First-principles data

Y2Zr2GeSi in P4mm
functional: PET-OMat-S (machine-learned potential)
bulk elastic modulus: 77 GPa